Simulation summary

Compound, Space group, Case, Theory, Remark, Result, experimental value
Si5Se7, C2/m, -, DFT-PBEsol, -, ΔHf -0.16 eV atom⁻¹, -
Ag3Pd2Sn, C2, at 5 GPa, DFT-PBEsol, -, theoretical band gap 0.00 eV, -
YFe2C2, I4/mmm, on the lattice of LaFe2C2, DFT-PBEsol, -, mean density of states in a window of roughly ±0.2 eV centred on EF 0.667 states/eV per atom; G_VRH 61.57 GPa; E_Hill 155.6 GPa; C11 252.9 GPa; C12 52.84 GPa; C13 56.90 GPa, -
HfFe2Al, Fm-3m, -2% uniaxial strain along [110], HISS, -, theoretical band gap 0.00 eV, -
intermetallic Mg2RuAl, P63/mmc, -, WC, doubtful: it includes the strain energy of another functional's geometry, ΔHf -0.18 eV atom⁻¹, -
Ta4FeIr3, I4/mmm, on the lattice of Hf4FeIr3, DFT-PBEsol, -, mean nearest-neighbour (NN) spacing 2.666 Å; avg. NN distance at the Ta site (14 neighbors) 2.980 Å, -
lead cadmium selenide (PbCdSe2), P3m1, under 8 GPa pressure, TM, -, electron effective mass m* 0.75 m0, -
FeMg6Ge2, P-62m, -1.5% biaxial strain in the (11-20) plane, DFT-PBEsol, -, volume per atom 17.9 Å^3/atom, -
RuCu3Al6, P3m1, -, DFT-r2SCAN, -, volume per atom 14.8 Å^3/atom, -
CuSn3O4, I4mm, -, r2SCAN+D3(BJ), not the ground state, volume per atom 16.8 Å^3/atom, -
zinc rhodium chloride (ZnRhCl6), R-3, -, TM, -, mean density of states in a window of roughly ±0.2 eV centred on EF 0.705 states/eV per atom, -
lanthanum indium selenide (La4In5Se13), Pbam, constrained to the La4In5S13 lattice, DFT-HSE06, -, mean density of states in a window of roughly ±0.4 eV centred on EF 0.122 states/eV per atom, -
InAlB8P6Sb4, Pm, uniaxially strained by -1% along [010], DFT-PBEsol, -, "strain energy 1.145 meV/atom; uniaxial stress (+ tensile, − compressive) -1.952 GPa", -
Rh6PtCu, C2/m, -, MACE-MPA-0 (machine-learned potential), -, bulk modulus 250 GPa, -
intermetallic LaPbBi2, P4/mmm, -, DFT-PBEsol, -, lowest ω_opt(Γ) (< 0 if imaginary) 61.69 cm^-1, -
gadolinium hafnium nitride (GdHfN2), R-3m, -, PET-OMat-S (machine-learned potential), -, bulk modulus 191 GPa, -
Ba5Sb2OSe, P4/mmm, -, DFT-HSE06, -, ΔHf -1.78 eV atom⁻¹, -
copper aluminum germanide (Cu6AlGe), P4/mmm, -, HISS, -, mean density of states in a window of roughly ±0.2 eV centred on EF 0.181 states/eV per atom, -
GaAsAl4N2P4, Cm, -, rSCAN, doubtful: it includes the strain energy of another functional's geometry, ΔHf -0.59 eV atom⁻¹, -
cesium mercury zinc selenide (CsHgZnSe2), Cmme, -, AM05, doubtful: it includes the strain energy of another functional's geometry, ΔHf -0.58 eV atom⁻¹, -
CoNiAs, F-43m, -, HSEsol, "doubtful: a missing or small moment may come from starting with too little spin, or none", mean density of states in a window of roughly ±0.2 eV centred on EF 0.376 states/eV per atom, -
SiC, P3m1, "under uniaxial strain of +2% in the [1-100] direction, other dimensions fixed", DFT-HSE06, -, energy at which optical absorption first reaches 10 per micrometre 5.692 eV; reflectivity at 589 nm 18.55 %; 589 nm refractive index 2.513; k (589 nm) 0.000; 193 nm refractive index 3.671; k (193 nm) 0.554, unstrained SiC (phase not stated): refractive index 2.68
BaZnO2, P3121, +1% uniaxial strain along [0001], WC, -, hole effective mass (harmonic mean over directions) 2.249 m0, -
barium calcium ruthenium selenide (Ba2CaRuSe6), I4/m, -, DFT-r2SCAN, -, volume per atom 27.7 Å^3/atom, -